First-principles data

(100) Sr3Ga4 surface in Immm, film thickness 6.4 Å
functional: r2SCAN
average DOS within approximately ±0.2 eV of the Fermi level: 0.675 states/eV per atom

(11-20) Ba2AuCu surface in R3m, film thickness 6.8 Å
functional: r2SCAN+D4
average DOS within approximately ±0.2 eV of the Fermi level: 0.658 states/eV per atom

KBaBi, (11-20) film, thickness t ≈ 12 Å
functional: EV93
WF: 2.3 eV

Ga3AlSb4 in C2221
functional: r2SCAN
calculated largest gap near EF: 0.707 eV
calculated energy gap between occupied and unoccupied states: 0.707 eV

ilmenite-type ZnSnO3 in R-3, Fe atom occupying a Zn lattice site, 1 out of 8
functional: r2SCAN
remark: doubtful
substitutional energy: 0.8 eV

(110) YScZnIn surface in F-43m, film thickness 5.0 Å
functional: HSE06
remark: doubtful: it includes the strain energy of another functional's geometry
surface energy γ: 1.1 J/m2

RuIr in Cm, neutral Ir vacancy (site 4 of 5), 30-atom cell
functional: BEEF-vdW
average DOS within approximately ±0.4 eV of the Fermi level: 1.006 states/eV per atom

Mg5CuO6 in C2/m, Au atom occupying a Cu lattice site, 1 out of 4
functional: r2SCAN
unit-cell parameter a: 5.302 Å
length of lattice vector b: 8.835 Å
length of lattice vector c: 5.309 Å
⟨dNN⟩ (dopant site, 4-fold coordination): 2.178 Å
relative change in mean atomic volume: 2.279 %

ScFeSi in P4/nmm
functional: PBEsol+DMFT
largest persistent d-electron local moment in the paramagnet: 0.250 μB
largest unscreened (instantaneous) d-shell local moment: 1.659 μB
quasiparticle mass enhancement: 1.238

(010) VPd6Cu5 surface in Cmmm, film thickness 5.8 Å
functional: PBEsol
average DOS within approximately ±0.2 eV of the Fermi level: 0.596 states/eV per atom

FeCo4Al3 in P4/mmm
functional: PET-OMat-S (machine-learned potential)
compression modulus: 172 GPa

Pd4AuSn in C2/m
functional: OFR2
remark: doubtful: it includes the strain energy of another functional's geometry
formation energy from the elements: -0.3 eV atom⁻¹

MgGa3 in Pm-3m
functional: PBEsol
remark: doubtful
average DOS within approximately ±0.4 eV of the Fermi level: 0.411 states/eV per atom

(100) CsGdTe4 surface in P4/nbm, film thickness 13.5 Å
functional: PBEsol
electron affinity χ: 3.7 eV

RbKMgCl4 in I4mm, Cd atom occupying a Mg lattice site, 1 out of 5
functional: DD-RSH-CAM
calculated largest gap near EF: 8.161 eV
calculated energy gap between occupied and unoccupied states: 8.161 eV

LaPdGa2Al4 in P4/mmm
functional: r2SCAN+rVV10
remark: doubtful
average DOS within approximately ±0.4 eV of the Fermi level: 0.210 states/eV per atom